Simulation summary

According to HISS, carbon substituted for silicon near the interface of SiO2 with the (1-100) face of 4H-SiC (in 4H-SiC, 5.5 Å from interface 1, site coordinated by 4 C) (remark: one site in one model; shallow levels aren't counted) has a stable charge across the gap of 4H-SiC of 0.00 e.